Pt2FePd5 in I4/mmm / vdW-DF-cx (remark: doubtful: it includes the strain energy of another functional's geometry) / formation energy referenced to the Pm-3m phases of PtPd<sub>3</sub> and PtFe<sub>3</sub> -45.01 meV/atom